Q: What does ωB97M-V//ωB97X-D3(BJ) give for the gas-phase reaction e + RuI2(CO) → RuI(CO) + I⁺ + 2e (remark: not checked against measurements; includes a large, rough spin-orbit shift; a ground state's spin is unsure)?
A: The thermochemical threshold energy at 0 K is 12.60 eV.

Task: estimate the B2GP-PLYP-D3(BJ)//ωB97X-D3(BJ) result for Ta(SiH3)F3⁻ formation by electron attachment to gas-phase Ta(SiH3)F4 with loss of a neutral fluorine atom (remark: not checked against measurements).
Answer: thermochemical threshold energy at 0 K 4.59 eV